Crystal & Space group & Method & Result \\
\hline
Rb$_{2}$HAsO$_{4}$·2H$_{2}$O & P2$_{1}$/c & DFT-r2SCAN & hole effective mass at 3° from the normal to the bc plane 20 m0 \\
CrVTa & Imma & DFT-r2SCAN & distance between nearest chromium atoms 2.45 Å; NN V–Cr separation 2.47 Å; NN Ta–Cr separation 2.88 Å \\
Zn$_{3}$CeRb$_{2}$F$_{12}$ & R$\bar{3}$m & DFT-r2SCAN & E$_{hull}$ 69 meV/atom; cohesive energy 4.18 eV atom⁻¹; ρ$_{calc}$ 4.44 g cm⁻³ \\
Fe$_{2}$Sr$_{3}$TeO$_{9}$ & P$\bar{3}$m1 & r2SCAN+U & NN Fe–O separation 1.91 Å; NN Te–O separation 1.92 Å; NN Sr–O separation 2.74 Å \\